DFT results

| Crystal | Symmetry | Case | Method | Remark | Result |
|---|---|---|---|---|---|
| adsorbed SiH₃ on the Mo–Si-terminated t-MoSi₂(110) surface (t = tetragonal) | - | - | RPBE//rev-vdW-DF2 | the same calculation in rev-vdW-DF2 missed its lab check | reaction energy of formation from gaseous SiH₄ and gaseous H₂ -0.51 eV |
| gaseous Ir(C2H4)2Cp | - | - | ωB97M-V//PBE0-D3(BJ) | - | ground-state multiplicity 1 |
| a regular Hf-O bond near the interface of amorphous HfO2 on amorphous InGa3Zn2O8 | - | 3.0 Å into the amorphous HfO2 from interface 1, total charge 0, reaction: among the atoms of Hf-O + HF, a step that breaks O-Hf, O-H, O-Hf, O-Hf, Hf-O, Hf-O and Hf-F and forms Zn-O, O-Hf, O-Hf, O-Hf, O-Hf, O-Hf, O-H, Hf-F, Hf-O, Hf-F and Hf-O | r2SCAN+rVV10 + transition-state theory with a kT/h prefactor | one path at one site in one model; a more direct path may be much lower; may include a change elsewhere in the stack; more than one step, with one saddle converged; not checked against measurements | log10 of the forward rate constant (s⁻¹) from the ZPE-corrected barrier at 125 °C -0.3; log10 of the forward rate constant (s⁻¹) from the ZPE-corrected barrier at 400 °C 5.3; log10 of the backward rate constant in s⁻¹, including ZPE correction, at 125 °C -0.1; log10 of the backward rate constant in s⁻¹, including ZPE correction, at 400 °C 5.4 |
| tantalum disilicide (TaSi₂) | P6₂22 | Ti(Ta) | DFT-r2SCAN | not checked against measurements | ΔEf relative to the most stable Ti site (Ta-rich limit set by E_f = 0 for a native defect) 0.76 eV; ΔEf relative to the most stable Ti site (Si-rich limit set by E_f = 0 for a native defect) 0.00 eV; formation energy relative to the most stable Ti site, at the midpoint of the chemical potential range 0.00 eV |
| vacuum-separated Hf₀.₅Zr₀.₅O₂ (101) slab containing 3 cation planes and constructed from the tetragonal structure (space group P42/nmc) | - | indexed on a 3.6 × 3.6 × 5.2 Å cell, Hf and Zr in alternate planes, with 4 × (O replaced by 2 F) on each face per 45 Å² cell | r2SCAN+rVV10 | not checked against measurements; the film left that phase as it relaxed, and what it became depends on the search; the phase may yet survive in DFT | mean bond length of F bound to 1 cation (at the face with the lower vacuum level) 1.89 Å; mean Bader charge of F bound to 1 cation (at the face with the lower vacuum level) -0.66 e; mean M–(μ_2-F) bond distance on the face with the lower vacuum energy level 2.14 Å; average Bader charge of F bonded to 2 cations at the surface with the lower vacuum level -0.74 e; mean M–(μ_3-F) bond distance on the face with the lower vacuum energy level 2.21 Å; average Bader charge of F bonded to 3 cations at the surface with the lower vacuum level -0.77 e |
| ordered Sc₀.₁₂₅Al₀.₈₇₅N | Cm | Be(Sc), an ordered alloy | DFT-HSE06 | not checked against measurements | emission FWHM at 300 K for electron capture in charge state 0 0.72 eV |
| amorphous Al₂O₃ surface bearing 7.2 OH groups per nm² | - | reaction Mo(CO)6 → Mo(CO)5* + CO at a full inhibitor layer of butylphosphonic acid (bound by BuPO3H2 + OH* → PC4H10O3* + H2O; 5.4 per nm²), less one molecule per cell,, 1.11 nm² cell, gas at 10 Pa | transition-state theory on HSE06-D3(BJ)//r2SCAN+rVV10 | not checked against measurements; from a constrained structure, not a true saddle; one patch of a glass that a learned potential made; the final products' energy is unknown; the reference layer relaxed to a lower form; the slab has a lower form; with estimated vibrations | log10(r_net / s⁻¹) per site at 150 °C, competing reactions neglected -57.0; log10(r_net / s⁻¹) per site at 250 °C, competing reactions neglected -46.2; log10(r_net / s⁻¹) per site at 350 °C, competing reactions neglected -38.8 |
| gas-phase reaction TaCl4(NEtMe) → TaCl3(NEtMe) + Cl | - | - | a collision-limit estimate on ωB97M(2)//PBE0-D3(BJ) | not checked against measurements | upper-limit estimate of log10(k∞ / s⁻¹) at T = 200 °C -23.8; upper-limit estimate of log10(k∞ / s⁻¹) at T = 300 °C -16.7; upper-limit estimate of log10(k∞ / s⁻¹) at T = 400 °C -11.8 |
| substitutional Cl at the O site in a-InGaZnO with In:Ga:Zn = 4:1:1 | - | at an O site originally bonded to In at 2.12 Å, In at 2.15 Å, In at 2.17 Å, In at 2.20 Å | DD-PBE0 | a learned potential made the glass; not checked against measurements; one site in one model | O vacancy filling energy relative to ½Cl₂ (q = 0 empty, q = +1 filled, EF at the CBM, negative if exothermic) -1.35 eV; O vacancy filling energy relative to ½Cl₂ (q = +2 empty, q = +1 filled, EF at the CBM, negative if exothermic) -0.67 eV |
| body-centered cubic molybdenum | - | Ag(Mo) | RPBE | the same calculation in PBEsol missed its lab check | isotropic elastic dipole (positive for lattice expansion) 2.7 eV |
| Sn-substituted perovskite BaTiO₃ (1 Sn on Ti sites per 8 formula units) | - | stress-free, space group R3m, pseudocubic axes a ≤ b ≤ c, single domain at 0 K and fixed strain | DFT (LDA) | the same calculation in r2SCAN+rVV10 missed its lab check; the cell is polar, so this may be a frozen ferroelectric's response | lowest principal static dielectric constant 42.5; median eigenvalue of the static permittivity tensor εs 70.2; largest principal static dielectric constant 70.2 |
| α-cristobalite SiO₂(101) surface with 4.9 single silanol groups per nm² | - | gain peak (mostly the antisymmetric deformation of CH3 bonded to C) in the infrared difference spectrum (after less before, reacting groups only, field normal to the surface, 20 cm-1 line width) of the step O-H* + Mo(NtBu)2(NMe2)2 → O-Mo(NtBu)2(NMe2)* + HNMe2, 1.6 nm² cell | r2SCAN+rVV10 | such values missed their lab check in r2SCAN+rVV10; the product may have lower forms | band position (harmonic approximation) 1482 cm-1 |